Computed values

## monoclinic TiSn3S4Se4 (space group C2)
HSE06 results
theoretical widest gap near the Fermi level: 0.857 eV
theoretical gap between filled and empty levels: 0.857 eV